Simulation summary

Hf₂VAl₃ (space group P6₃/mmc) by r²SCAN → net magnetization 0.23 T, spin polarization at E_F 56 %
C17H14ClCuN5O2 (space group P-1) by r²SCAN+rVV10 → net magnetization 0.029 T
Nb₁₄WFe (space group P4/mmm) by r²SCAN → net magnetization 0.038 T, spin polarization at E_F -12 %